Computed values

one H2 molecule on free-standing graphene with a four-atom hole (one C and its three neighbours) / r²SCAN+rVV10 / zero-point correction to the energy relative to the free gas (at the transition state for passing through) 0.216 eV
one Ar atom on free-standing monolayer 1H-MoS2 with a vacancy of one Mo and three of its S neighbours (cut from the upper face) / r²SCAN+rVV10 (remark: the defect has reconstructed, with an atom moved to another site) / zero-point correction to the energy relative to the free gas (at the transition state for passing through) 0.024 eV